Computed values

Task: estimate the PBEsol on HSE06 geometries result for a complex of substitutional Sr on the Zr site and substitutional Ta on the Zr site in monoclinic ZrO2 (charge 0, spin 1/2, about C1 symmetry, nucleus: Zr with 7 O at 2.03 to 2.47 Å, 2.04 Å from the atom with the most spin) (remark: this charge is never the stable one; the isotropic part is numerically unsure by about 3 MHz; the isotropic part lacks core polarization).
Answer: ⁹¹Zr isotropic hyperfine coupling constant 9.84 MHz

Task: estimate the DD-PBE0 on HSE06 geometries result for a complex of substitutional Y on the Al site and substitutional Zr on the Al site in alpha-Al2O3 in R-3c (charge -1, spin 1, about C1 symmetry, nucleus: Zr with 6 O at 2.09 to 2.22 Å, part of the defect and with the most spin) (remark: hardly checked against measurements for such a metal; much of the isotropic part may be the PAW potential's error; the isotropic part is numerically unsure by about 3 MHz; the orbital term is left out, and may be large; the isotropic part lacks core polarization).
Answer: ⁹¹Zr isotropic hyperfine coupling constant 82.1 MHz

Q: What does HSE06 give for Ga on Hf's site next to La on Hf's site in HfZrO4 in Pc (polar orthorhombic phase, Hf and Zr in alternate (001) planes, charge -1, spin 1/2, about C1 symmetry, nucleus: Zr with 7 O at 2.05 to 2.24 Å, 2.24 Å from the atom with the most spin) (remark: this charge is never the stable one; the isotropic part is numerically unsure by about 3 MHz; the isotropic part lacks core polarization)?
A: The ⁹¹Zr isotropic hyperfine coupling constant is 13.9 MHz.

Q: What does DD-PBE0 on HSE06 geometries give for a H interstitial in zircon (ZrSiO4) (charge 0, spin 1/2, about C1 symmetry, nucleus: Zr with 8 O at 2.16 to 2.34 Å and 1 H at 2.53 Å, with the most spin) (remark: hardly checked against measurements for such a metal; this charge is never the stable one; much of the isotropic part may be the PAW potential's error; the isotropic part is numerically unsure by about 3 MHz; the orbital term is left out, and may be large; the isotropic part lacks core polarization)?
A: The ⁹¹Zr isotropic hyperfine coupling constant is 179 MHz.